Simulation summary

AgGaS2 in Pmn21 | GGA-PBEsol | density: 4.673 g/cm³ | mean distance to the nearest neighbour: 2.309 Å; vs experiment: AgGaS2 (I-42d): density 4.58 g/cm³
CuGe2SnO5 in #156 | SevenNet-0 (machine-learned potential) (remark: doubtful: it includes the strain energy of another functional's geometry) | formation energy: -1.0 eV/atom
L10 GaTi in #123 | GGA-PBE (remark: without LO-TO splitting) | highest zone-center phonon frequency: 276 cm-1
yttrium nickel arsenide Y2Ni12As7 in #174, +1% biaxial strain in the (0001) plane | PET-OMat-S (machine-learned potential) | energy relative to the unstrained cell: 1.852 meV/atom | mean in-plane stress, positive in tension: 2.112 GPa
gold iron hafnium fluoride AuFeHf2F11 in #12 | PBE+U | largest spin moment on one atom: 3.800 μB
Si5GeN8 in #6, -3% uniaxial strain along [100] | PET-MAD-S 1.6 (machine-learned potential) | volume: 11 Å³/atom
calcium barium oxide CaBaO4 in #14 | HSE06@PBE | calculated band gap: 5.0 eV
Al2O3 in R3m, -2% biaxial strain in the (0001) plane | rigid-ion Morse (force field) | energy relative to the unstrained cell: 12.78 meV/atom | mean in-plane stress, positive in tension: -12.11 GPa
Ti-Mn compound TiMn2 in #194 | GGA-PBE | density of states within about 0.4 eV of the Fermi level: 1.266 states/eV per atom
hafnium zirconium selenide HfZr3Se8 in #164, +1.6% biaxial strain in the (0001) plane, other dimensions held | GFN1-xTB (tight binding) (remark: doubtful: it relaxed to a cell whose proportions differ from the given one's by over 8%; without LO-TO splitting) | highest zone-center phonon frequency: 208 cm-1
InSbSe2 in #156 | GGA-PBE | density: 4.012 g/cm³ | mean distance to the nearest neighbour: 2.756 Å | lattice constant a: 4.798 Å | lattice constant c: 8.188 Å | mean distance from the In site to its 4 nearest neighbours: 3.227 Å
Au2ClI in #38 | rev-vdW-DF2 | density of states within about 0.2 eV of the Fermi level: 0.151 states/eV per atom | mean Fermi velocity: 4.767 10⁵ m/s
manganese aluminum silicide Mn6AlSi in #200 | GGA-PBE (remark: doubtful) | net magnetic moment: 0.4 μB/atom
GeSi3O8 in C2/m, +2.4% biaxial strain in the (001) plane | HSE06@PBE | calculated band gap: 5.3 eV
Al4PAs3 in #121 | GFN1-xTB (tight binding) | lowest optical phonon at the zone centre (negative if imaginary): 67.48 cm⁻¹
calcium zirconium lead oxide Ca2ZrPbO6 in #123 | MACE-MPA-0 (machine-learned potential) | bulk modulus: 140 GPa
hafnium tungsten titanium oxide HfWTi2O8 in #44, -0.8% uniaxial strain along [010] | r²SCAN | volume: 11 Å³/atom
TaSi4Ge5 in Cm | GGA-PBE | density of states within about 0.2 eV of the Fermi level: 0.441 states/eV per atom
zirconium titanium nitride ZrTi2N3 in #164 | GGA-PBEsol | lattice constant a: 3.060 Å | lattice constant c: 7.492 Å | density: 6.259 g/cm³ | mean distance to the nearest neighbour: 2.145 Å | shortest distance from Zr to its first shell of neighbours: 2.240 Å | longest distance from Zr to its first shell of neighbours: 2.240 Å
HfZrCN in #8, +3% biaxial strain in the (010) plane | r²SCAN | longest distance from Zr to its first shell of neighbours: 2.415 Å | strain normal to the (010) plane: -1.414 %
GeSi3 in P2/m, -0.8% biaxial strain in the (100) plane | SevenNet-0 (machine-learned potential) | lowest optical phonon at the zone centre (negative if imaginary): 102.6 cm⁻¹
CdZnSSe in R3m, +1% biaxial strain in the (0001) plane | Stillinger-Weber (force field) | volume: 24 Å³/atom
SnGeSeTe in #160, +3.38% shear strain between [0001] and [1-100] | PET-OMat-S (machine-learned potential) | energy relative to the unstrained cell: 2.200 meV/atom | shear stress: 0.737 GPa
nickel palladium silicide NiPdSi2 in #4 | GGA-PBEsol | mean distance from the Ni site to its 13 nearest neighbours: 2.675 Å